We ran ωB97X-D3(BJ) on gaseous WCl5(OtBu)⁺ (doublet, cation of: (tert-butoxo)pentachlorotungsten) (remark: the ion is at best metastable) and found that its shortest W-Cl distance (center to ligand) is 2.209 Å, its longest W-Cl distance (center to ligand) is 2.461 Å, its W-O distance is 1.741 Å, its smallest Cl-W-Cl angle is 63 degrees, its largest Cl-W-Cl angle is 168 degrees and its smallest Cl-W-O angle is 94 degrees.